DFT results

Task: estimate the SOGGA result for rhombohedral TaNbMo2C3 (tantalum niobium molybdenum carbide) (R3m).
Answer: V/N 12 Å³/atom